DFT results

Calculations on Y2Ni2Bi in Cmmm with r2SCAN yield a density of 7.94 g/cm³, an energy above competing phases of 91 meV/atom, a cohesive energy of 4.54 eV/atom and a states at Fermi level of 0.54 per eV per atom.